| formula | symmetry | functional | small-sphere absorption in water over the 400–700 nm range [μm²/μm³] | small-sphere absorption in water over the 700–1350 nm range [μm²/μm³] |
|---|---|---|---|---|
| La4MgCo | No. 216 | r²SCAN | 16 | 3.6 |
| HfNb2Ir | No. 216 | r²SCAN | 11 | 3.1 |
| DyNiGa2 | No. 63 | r²SCAN | 17 | 4.9 |
| YRuGa2 | P21/m | r²SCAN | 16 | 5.1 |
| Yb2S3 | No. 167 | r²SCAN | 4.3 | 12 |
| TaNb6Bi | No. 200 | r²SCAN | 12 | 3.2 |
| KHg2 | No. 74 | r²SCAN | 16 | 20 |
| Ra2SrRuO6 | No. 225 | r²SCAN | 13 | 4.4 |
| La2PdN | Cmcm | r²SCAN | 21 | 9.0 |
| YGa6Al5 | No. 65 | r²SCAN | 4.8 | 1.4 |
| CuSeS | No. 198 | r²SCAN | 12 | 21 |
| MgAg6Ge | No. 123 | r²SCAN | 23 | 2.4 |